DFT results

rhombohedral CoNiSi2V2 (R-3m, no. 166), (11-20) facet, 3.8 Å thick layer
functional: PBEsol+DMFT
calculated band gap: 0.00 eV

hexagonal Co11Cu3 (P-6m2, no. 187)
functional: MACE-MPA-0 (machine-learned potential)
elastic constant C44: 61.50 GPa
Poisson's ratio (Hill average): 0.312

orthorhombic GaLaO3, Cd atom occupying a Ga lattice site, 1/8 substitution
functional: HSE06 hybrid DFT
calculated widest gap near the Fermi level: 4.142 eV
calculated gap between filled and empty levels: 0.585 eV
net spin moment of the cell: 1 μB
largest spin moment on one atom: 0.191 μB
measured: undoped GaLaO3 (orthorhombic perovskite, Pnma): band gap = 4.4 eV

triclinic F2MgMnO8P2V (P-1, no. 2)
functional: vdW-DF-cx
largest spin moment on one atom: 4.036 μB

tetragonal Al2Cu5Ni (P4/mmm, no. 123), neutral Ni-on-Cu antisite defect (next to 4 Al and 8 Cu), 32 atoms per supercell, pure elements as reference
functional: DFT (PBEsol)
defect formation energy: -0.30 eV

monoclinic Hf4Se3Te (C2, no. 5)
functional: r2SCAN meta-GGA
volume: 20.3 Å³/atom

rhombohedral As4BGa4Sb (R3m, no. 160), (11-20) facet, 7.9 Å thick layer
functional: r2SCAN meta-GGA
electron affinity: 4.06 eV

tetragonal HgO2Zn (I-42d, no. 122)
functional: HSE06 hybrid DFT
calculated smallest direct gap: 0.285 eV

triclinic CuIr4Ni5Pt4 (P-1, no. 2)
functional: HSE06 hybrid DFT
calculated band gap: 0.00 eV

hexagonal Co7Ru5 (P-6m2, no. 187)
functional: DFT (PBEsol)
remark: doubtful
bulk modulus: 268 GPa

Cr2V3W3, slab cut parallel to the (010) plane, ~8 Å thick ({110} of the parent tetragonal lattice), outermost V replaced by Ta
functional: HSE06 hybrid DFT
work function: 4.98 eV

Sr2Zn2Sb2O (P63/mmc), B substituting for Zn, 1 in 12
functional: LC-ωPBE
remark: doubtful
calculated widest gap near the Fermi level: 1.656 eV
net spin moment of the cell: 0.500 μB
largest spin moment on one atom: 0.020 μB